Task: estimate the LDA result for V2CoPd [P4/mmm] (remark: doubtful: it includes the strain energy of another functional's geometry).
Answer: ΔH_f -0.21 eV/atom

Task: estimate the rVV10 result for HfSeTe [Pm].
Answer: ΔH_f -1.01 eV/atom